NaCl-type InSe | r2SCAN | theoretical density 6.39 g/cm^3 | cohesive energy of the solid 3.01 eV/atom | Fermi-level density of states 0.51 per eV per atom; vs measured: InSe (phase not stated): density = 5.55 g/cm³